First-principles data

- amorphous Al₂O₃ surface bearing 7.2 OH groups per nm², reaction O-H* + WF6 → O-WF5* + HF, surface cell area 1.11 nm²: r2SCAN+rVV10 (remark: this method missed its lab check on barriers; a higher saddle may lie on the way; one patch of a glass that a learned potential made; other bonds change too; the slab has a lower form) transition-state energy (relative to the separated reactants) -0.72 eV
- β-phase Si₃N₄(0001) covered by 6.0 OH and 6.0 NH per nm², reaction O-H* + Ru(EtCp)2 → O-Ru(EtCp)* + EtCpH (Ru(EtCp)2 = bis(ethylcyclopentadienyl)ruthenium) at a full inhibitor layer of (dimethylamino)trimethylsilane (bound by SiMe3(NMe2) + H* → SiC3H9* + C2H7N; 2.0 per nm²), less one molecule per cell,, surface cell area 1.50 nm²: HSE06-D3(BJ)//r2SCAN+rVV10 (remark: not checked against measurements; from a constrained structure, not a true saddle; the slab has a lower form) transition-state energy (relative to the separated reactants) 0.26 eV, activation barrier (from the adsorbed state) 1.43 eV, shift of the transition-state energy by the inhibitor (inhibited less uninhibited surface, each at its best site) -0.72 eV
- methylated a-SiO₂ (SiOCH model) with 2.8 Si-CH₃ and 1.4 OH per nm², reaction O-[C3H9Si]* + Ru(EtCp)(dmpd) → O-Ru(EtCp)* + [C3H9Si]dmpd (Ru(EtCp)(dmpd) = (2,4-dimethylpentadienyl)(ethylcyclopentadienyl)ruthenium) at a full inhibitor layer of (dimethylamino)trimethylsilane (bound by SiMe3(NMe2) + H* → SiC3H9* + C2H7N; 0.7 per nm²), surface cell area 1.45 nm²: rev-vdW-DF2//r2SCAN+rVV10 (remark: not checked against measurements; one patch of a glass that a learned potential made; the slab may have a lower form) transition-state energy (relative to the separated reactants) 2.62 eV, activation barrier (from the adsorbed state) 3.24 eV, reaction energy (from the separated reactants to the adsorbed products) 1.29 eV, reaction energy (from the separated reactants to the separated products) 2.80 eV
- bare W(110), reaction [C2H3O2]* + HfCp(NMe2)3 → NMe2* + [C2H3O2]Hf(C5H5)(NMe2)2* (HfCp(NMe2)3 = (cyclopentadienyl)tris(dimethylamido)hafnium) at a full inhibitor layer of acetic acid (bound by AcOH → C2H3O2* + ½ H2; 7.4 per nm²), 1.48 nm² cell: optB88-vdW//r2SCAN+rVV10 (remark: not checked against measurements; from a constrained structure, not a true saddle) transition-state energy (relative to the separated reactants) 7.48 eV, activation barrier (from the adsorbed state) 8.27 eV
- bare Ru(0001), reaction Ru(C6H6)(chd) → Ru(chd)* + C6H6* (Ru(C6H6)(chd) = (benzene)(1,3-cyclohexadiene)ruthenium) at a full inhibitor layer of (dimethylamino)trimethylsilane (bound by SiMe3(NMe2) → SiC5H14N* + ½ H2; 1.9 per nm²), 1.57 nm² cell: rev-vdW-DF2//r2SCAN+rVV10 (remark: not checked against measurements; from a constrained structure, not a true saddle; the inhibitors move aside, over an unknown barrier; the top may be a constrained point on the way into the layer) transition-state energy (relative to the separated reactants) 0.29 eV, shift of the transition-state energy by the inhibitor (inhibited less uninhibited surface, each at its best site) 2.84 eV
- TiN(111), with a full layer of O in the places of the next N, and H on one O in three, carrying the product of O-H* + MoO2Cl2 → O-MoO2Cl* + HCl, reaction MoO2Cl* + H2 → MoHOCl(OH)*, 0.93 nm² cell: r2SCAN+rVV10 (remark: not checked against measurements; a structure isn't fully relaxed; the reference surface relaxed to a lower form; the surface rearranged as it relaxed) transition-state energy (relative to the separated reactants) 1.16 eV, reaction energy (from the separated reactants to the adsorbed products) 0.04 eV
- bare (111) face of copper, reaction [C2H5O]* + Hf(NEtMe)4 → NEtMe* + [C2H5O]Hf(NEtMe)3 (Hf(NEtMe)4 = tetrakis(ethylmethylamido)hafnium) at a full inhibitor layer of ethanol (bound by EtOH → C2H5O* + ½ H2; 4.7 per nm²), less one molecule per cell,, surface cell area 1.48 nm²: r2SCAN+rVV10 (remark: not checked against measurements) transition-state energy (relative to the separated reactants) 0.21 eV, activation barrier (from the adsorbed state) 1.17 eV, reaction energy (from the separated reactants to the adsorbed products) -0.95 eV, reaction energy (from the separated reactants to the separated products) -0.12 eV